First-principles data

Calculations on the reaction H2O(g) → OH* + H* (dissociative adsorption; OH goes to the In atom and H to the As atom) at two bonded surface atoms (bare In and bare As) on clean InAs(110) (1.57 nm² cell) with transition-state theory on ωB97M-V//r2SCAN+rVV10 (remark: r2SCAN+rVV10 missed its lab check on barriers) yield a log10 of the rate in s⁻¹ per unoccupied site for gas-phase reactant at 1 Torr crossing the barrier at 400 °C of -3.4, a log10 of the rate in s⁻¹ per unoccupied site for gas-phase reactant at 1 Torr crossing the barrier at 550 °C of -2.2, a log10 of the rate in s⁻¹ per unoccupied site for gas-phase reactant at 1 Torr crossing the barrier at 700 °C of -1.4, a log10 of the rate constant in s⁻¹ from the adsorbed state at 400 °C of 1.0, a log10 of the rate constant in s⁻¹ from the adsorbed state at 550 °C of 3.2 and a log10 of the rate constant in s⁻¹ from the adsorbed state at 700 °C of 4.7.
With harmonic transition-state theory on optB88-vdW//rev-vdW-DF2, we obtain for (CH$_3$)$_3$CNH$_2$* dissociation to CH$_3$C(CH$_2$)(CH$_3$)NH$_2$* + H* on PF$_3$/Ir(111) with 2.9 PF$_3$ species/nm² (supercell area of 1.03 nm²) (remark: the same calculation in rev-vdW-DF2 missed its lab check on clean surfaces' barriers; may be too fast, as any rise to the separated fragments isn't counted) a log10 k$_f$(200 °C) in s⁻¹ of 3.0, a log10 k$_f$(300 °C) in s⁻¹ of 4.6 and a log10 k$_f$(400 °C) in s⁻¹ of 5.7.
Calculations on a pair made of a sulfur-for-oxygen substitution and a tungsten-for-hafnium substitution (S$_\text{O}$–W$_\text{Hf}$) in monoclinic hafnium(IV) oxide in P2$_1$/c (charge -1, spin 3/2, on the O site with 3 Hf at a mean 2.08 Å, about C1 symmetry, nucleus: O with 2 Hf at 1.99 to 2.11 Å and 1 W at 2.02 Å, 2.02 Å from the atom with the most spin) with r2SCAN on HSE06 geometries yield an oxygen-17 quadrupole coupling constant (QCC) of -1.35 MHz and a Voronoi atomic spin population ρ of 0.119 electrons.
Calculations on the reactant complex of the gas-phase abstraction Cu(P(CH3)3)(acac) + CH3 → Cu(P(CH2)(CH3)2)(acac) + CH4 (doublet; acac: acetylacetonate) with PBE0-D3(BJ)//ωB97X-D3(BJ) (remark: not checked against measurements) yield an enthalpy relative to the separated reactants at 298 K of -64.6 kJ/mol.